amorphous SiO₂ film surface with an areal OH density of 4.1/nm², reaction O-H* + Y(MeCp)3 → O-Y(MeCp)2* + MeCpH (Y(MeCp)3 = tris(methylcyclopentadienyl)yttrium) at a full inhibitor layer of (dimethylamino)trimethylsilane (bound by SiMe3(NMe2) + H* → SiC3H9* + C2H7N; 2.8 per nm²), A = 1.45 nm² per cell by optB88-vdW//r2SCAN+rVV10 (remark: not checked against measurements; a spectator ligand has slipped on or left its metal; one patch of a glass that a learned potential made; the slab has a lower form) -> apparent activation energy relative to the separated reactants 2.18 eV, transition-state energy relative to the adsorbed state 3.22 eV, change in transition-state energy due to the inhibitor (inhibited − uninhibited, most favorable site on each) 3.31 eV
amorphous HfO2 with 6.7 OH per nm², reaction O-H* + HfCl4 → O-HfCl3* + HCl at a full inhibitor layer of 1,2-ethanedithiol (bound by ethanedithiol + OH* → C2H5S2* + H2O; 3.3 per nm²), 1.19 nm² cell by optB88-vdW//r2SCAN+rVV10 (remark: not checked against measurements; an unconfirmed saddle; one patch of a glass that a learned potential made) -> apparent activation energy relative to the separated reactants 0.00 eV, transition-state energy relative to the adsorbed state 1.21 eV, change in transition-state energy due to the inhibitor (inhibited − uninhibited, most favorable site on each) 1.49 eV
(110)-oriented W with a (2×1) superstructure of O in threefold hollows (one O per two surface W atoms), reaction RuCp2 → C10H9Ru* + H* (by C-H scission, on the surface's metal atoms; RuCp2 = bis(cyclopentadienyl)ruthenium), A = 1.13 nm² per cell by r2SCAN+rVV10 -> transition-state Bader charge of the reacting W atom 0.62 e, transition-state Bader charge of the reacting C atom -0.42 e, transition-state Bader charge of the reacting H atom -0.07 e
Ru(0001), with a quarter layer of O in hcp hollows (2×2), bis(ethylcyclopentadienyl)ruthenium adsorbed on a full inhibitor layer of butanethiol (bound by BuSH → C4H9S* + ½ H2; 5.7 per nm²), less one molecule per cell,, 1.76 nm² cell, gas at 10 Pa by transition-state theory on r2SCAN+rVV10 (remark: not checked against measurements; the reference layer relaxed to a lower form; with estimated vibrations) -> log10 θ_eq of the intact molecule at 250 °C, neglecting reactions -9.4
clean (100)-oriented TiN surface, Mo(CO)6 adsorbed on a full inhibitor layer of butylamine (bound by BuNH2 → C4H10N* + ½ H2; 5.6 per nm²), A = 1.78 nm² per cell by r2SCAN+rVV10 (remark: its electronic state is in doubt) -> nearest-neighbour distance from the molecule's O to inhibitor H 2.55 angstrom, z-position of the precursor Mo relative to the top heavy atom of the undisturbed layer 4.1 angstrom, total Bader charge of the adsorbed molecule -0.05 e
bare Cu(111), reaction HfCl4 → HfCl3* + Cl* at a full inhibitor layer of benzoic acid (bound by PhCOOH → C7H5O2* + ½ H2; 5.4 per nm²), less one molecule per cell,, 1.48 nm² cell by r2SCAN+rVV10 (remark: the inhibitors move aside, over an unknown barrier) -> transition-state Bader charge of the reacting Hf atom 2.40 e, transition-state Bader charge of the reacting Cl atom -0.57 e